Calculated properties

| formula | symmetry | system | functional | remark | result |
|---|---|---|---|---|---|
| AlN(10-10) with 1 ML OH atop surface Al and 1 ML H atop surface N (one per site) | - | band of the O-H stretch of weakly hydrogen-bonded OH bonded to Al (4 modes per cell) at the reacting site before the step O-H* + MoO2Cl2 → O-MoO2Cl* + HCl, cell covering 0.9 square nanometres | r2SCAN+rVV10 | - | harmonic wavenumber (intensity-weighted mean) 3752 cm-1; harmonic wavenumber with D in place of H 2732 cm-1 |
| α-cristobalite SiO2(101) with 4.9 single silanols per nm² | - | band of the bend of OH bonded to Ru and Si (mixed with the Si-O stretch of O bonded to Ru and Si; one mode per cell) at the reacting site after the step O-Ru(EtCp)* + N2H4 → O-Ru(NHNH2)* + EtCpH (earlier: Ru(EtCp)(dmpd) binds at O-H and loses dmpd as Hdmpd; dmpd = 2,4-dimethylpentadienyl), 1.6 nm² cell | r2SCAN+rVV10 | such values missed their lab check in r2SCAN+rVV10; the product may have lower forms | harmonic wavenumber 1044 cm-1 |
| clean Ta(110) surface | - | band of the C-H stretch of CH bonded to two C and Ta (one mode per cell) at the reacting site after the step RuCp2 → Ru(C5H5)* + C5H5*, cell covering 1.2 square nanometres | PBEsol | such values missed their lab check in r2SCAN+rVV10; the product may have lower forms | harmonic wavenumber 3123 cm-1 |
| clean, 2×1-reconstructed (001) face of silicon | - | band of the antisymmetric Si-C stretch of C bonded to B and three Si (one mode per cell) at the reacting site after the step BH3(g) → BH2* + H* (at the two atoms of one dimer (bare Si and bare C)), cell covering 2.4 square nanometres | rev-vdW-DF2 | the product may have lower forms; less sure, as it couples to atoms that were held | harmonic wavenumber 496 cm-1 |
| clean Mo(110) surface | - | band of the skeletal bend at C bonded to three C and Ru (mixed with the rock of CH3 bonded to C; the highest in wavenumber of 3 such; one mode per cell) at the reacting site after the step Ru(dmbd)(CO)3 → Ru(dmbd)(CO)2* + CO* (dmbd = 2,3-dimethylbutadiene), cell covering 1.1 square nanometres | r2SCAN+rVV10 | such values missed their lab check in r2SCAN+rVV10; the product may have lower forms | harmonic wavenumber 599 cm-1 |
| monoclinic ZrO2 | P21/c, #14 | silicon substitutional on zirconium next to fluorine at an interstitial site (Si_Zr–F_i), charge -1, C1 symmetry, local vibrational mode: the highest of 4, shared by the defect's Si and F | PBEsol at r2SCAN's lattice | its lab check passed, but had no case like this | harmonic wavenumber 1038 cm-1 |
| bare Ru(0001) | - | band of the symmetric Ru-Si stretch of SiH bonded to three Ru (one mode per cell) at the reacting site after the step SiH3(NiPr2) → SiH3* + NiPr2*, 1.0 nm² cell | r2SCAN+rVV10 | such values missed their lab check in r2SCAN+rVV10; the product may have lower forms | harmonic wavenumber 411 cm-1 |
| 4H-SiC | P63mc, #186 | magnesium substitutional on silicon next to a scandium substitutional on silicon (Mg_Si–Sc_Si), 4H polytype, charge -1, Cs symmetry, local vibrational mode: the 3rd highest of 3, mostly of atoms other than the defect's Mg, in a phonon gap | HSE06 at r2SCAN's lattice | its lab check passed, but had no case like this; the ground state's spin is unsure | harmonic wavenumber 653 cm-1 |